Computed values

Compound, Symmetry, Functional, Result
LiGaSi, F-43m, r²SCAN, LTC in the direction of easiest heat flow at 300 K from the phonon Boltzmann equation at the r2SCAN level 11.38 W m-1 K-1
LaNi4Cu(21-30) slab, "P-6m2, no. 187", r²SCAN, E_surf 1.83 J/m^2